With DFT-PBEsol, we obtain for MgGa₂ in P6̄2m, hexagonal a magnetic moment per atom of 0.00 μ_B/atom. With DFT-r2SCAN, we obtain for BiHg₂F₅ in Pmc2₁, orthorhombic a magnetic moment per atom of 0.00 μ_B/atom. Calculations on Lu₂MoO₆ in C2/c, monoclinic with DFT-r2SCAN yield a magnetic moment per atom of 0.00 μ_B/atom. Calculations on ZrNI in R-3m with rev-vdW-DF2 yield a magnetic moment per atom of 0.00 μ_B/atom. With optB86b-vdW, we obtain for LaOs₂SiP in I4mm, tetragonal a magnetic moment per atom of 0.00 μ_B/atom. Calculations on SiP₃OF₂ in P1, triclinic with r2SCAN+rVV10 yield a magnetic moment per atom of 0.00 μ_B/atom. With DFT-r2SCAN, we obtain for titanite-type NaTiO(PO₄) a magnetic moment per atom of 0.00 μ_B/atom. With DFT-r2SCAN, we obtain for La₂NiCuSn₂ in P6̄m2, hexagonal a magnetic moment per atom of 0.00 μ_B/atom. Calculations on Zr4Nb5Al3 in Amm2 with DFT-PBEsol yield a magnetic moment per atom of 0.00 μ_B/atom. With DFT-HSE06, we obtain for Ra₂MgCl₆ in Fm3̄m, cubic a magnetic moment per atom of 0.00 μ_B/atom. With DFT-r2SCAN, we obtain for La₇Cu in P6̄m2, hexagonal (remark: the magnetic order is undecided) a magnetic moment per atom of 0.13 μ_B/atom. With r2SCAN+rVV10, we obtain for delafossite copper aluminum dioxide in R3̄m, rhombohedral a magnetic moment per atom of 0.00 μ_B/atom. Calculations on Rb₂MnVBr₆ in P2₁/c, monoclinic with r2SCAN+U+rVV10 yield a magnetic moment per atom of 0.80 μ_B/atom. Calculations on YTc₂Si₂ in I4/mmm, tetragonal with DFT-r2SCAN (remark: the magnetic order is undecided) yield a magnetic moment per atom of 0.09 μ_B/atom. With DFT-r2SCAN, we obtain for tetraberyllium boride in P4/nmm, tetragonal a magnetic moment per atom of 0.00 μ_B/atom. Calculations on M-YTaO4 in C2/c with r2SCAN+rVV10 yield a magnetic moment per atom of 0.00 μ_B/atom.